DFT results

At the PET-OMAD-S (machine-learned potential) level, Hf3Pd8Pt4Zr (#139) shows a bulk modulus of 196 GPa.

At the PET-OMat-S (machine-learned potential) level, a neutral native phosphorus interstitial (P_i) in B4InP5 (#8) (30-atom cell, from the pure elements) shows a defect formation energy of 3.54 eV.

According to TM, a bromine substitutional on iodine (Br_I) in CaCl2Cs2I2 (#139) (1 in 10) (remark: doubtful: it includes the strain energy of another functional's geometry) has a substitution energy of -0.44 eV.

At the r2SCAN meta-GGA level, Sn substituting for Si in NiSiP2 (P3m1) (25% Sn) shows a density of states within about 0.4 eV of the Fermi level of 0.367 states/eV per atom.

According to HSE06 hybrid DFT, the Ba3I2Si (010) surface (#70) (6.9 Å film) has a mean distance to the nearest neighbour of 3.268 Å, a distance between the film's outermost nuclei of 3.874 Å and a shortest distance between two atoms of 3.065 Å.

According to OFR2, a titanium substitutional on tantalum (Ti_Ta) in AlPt9Ta2 (#123) (1 in 4) (remark: doubtful: it includes the strain energy of another functional's geometry) has a substitution energy of -1.34 eV.

At the DFT (PBEsol) level, a dysprosium substitutional on yttrium (Dy_Y) (site 2 of 2) in InO3Y (#185) (1 in 6) shows a lattice constant a of 6.270 Å, a lattice constant c of 12.23 Å, a mean distance from the doped site to its 7 nearest neighbours of 2.347 Å and a change in volume per atom of 0.084 %.

At the HSE06 hybrid DFT level, a neutral native aluminum interstitial (Al_i) in Al2Ni2Y (#139) (30-atom cell) shows a density of states within about 0.4 eV of the Fermi level of 0.499 states/eV per atom.

At the DFT (PBEsol) level, the (110) surface of Ru2CuAl3 (P4/mmm) (8.6 Å film) shows a density of states within about 0.2 eV of the Fermi level of 0.546 states/eV per atom.

According to HSE06 hybrid DFT, Cu4BeZnGe2Se6Te2 (Pm) (remark: doubtful: it includes the strain energy of another functional's geometry) has an energy of formation of -0.41 eV per atom.

According to r2SCAN meta-GGA, a silicon substitutional on boron (Si_B) in B2BaO6Sc (#148) (1 in 8) has a substitution energy of -1.58 eV.

According to r2SCAN meta-GGA, Al2MnWO8 (Cmmm) has a lattice constant a of 6.215 Å, a lattice constant b of 6.473 Å and a lattice constant c of 5.727 Å.

At the DFT-LDA level, a two-dimensional crystal of GeSe3Sn (#14) (1 layer) shows an ionization potential of 5.50 eV.

According to MS-PBEl, the Br4Cs2I2Tc (100) surface (#139) (7.8 Å film) has a work function of 5.38 eV.

At the r2SCAN+SOC level, the Ag2BaGe2 (100) surface (#139) (6.8 Å film) shows a density of states within about 0.2 eV of the Fermi level of 0.418 states/eV per atom.

At the SevenNet-0 (machine-learned potential) level, Hf2ZrTaFe8 (P3m1) shows a shear modulus (Hill average) of 51.34 GPa, a Young's modulus (Hill average) of 137.9 GPa, an elastic constant C11 of 217.9 GPa, an elastic constant C12 of 108.4 GPa, an elastic constant C13 of 112.1 GPa and an elastic constant C33 of 221.5 GPa.